Computed values

lanthanum lutetium oxide (P2$_1$/m), (001) slab, thickness t = 13.3 Å by PBE+D4 → ionization potential (IP) 3.91 eV
zirconium silicate (I$\bar{4}$m2), (100) slab, thickness t = 7.4 Å by PBEsol → ionization potential (IP) 5.83 eV
BaTlSiH (P3m1), (11$\bar{2}$0) slab, thickness t = 11.3 Å by PBEsol → ionization potential (IP) 3.76 eV
Hg4CdSeTe4 (R3m), (11-20) surface, 6.8 Å film by r²SCAN+rVV10 → ionization potential (IP) 5.21 eV